DFT results

8H-ZnS, -0.8% isotropic strain within the (11-20) plane / DD-RSH-CAM / computed E_g: 4.10 eV; vs experiment: unstrained ZnS (8H, P63mc): band gap 3.83 eV